Computed values

Q: What does rev-vdW-DF2 give for an ordered monolayer of the carboxylic acid C5H10O2 (R-COOH → RCOO* + ½ H2, R = butyl) on unmodified nickel (111) (grafting density 5.5 molecules/nm², 2 per simulation cell) (remark: this kind of calculation missed its lab check; such changes were mostly too negative)?
A: The work function shift relative to the uncoated surface is -1.56 eV.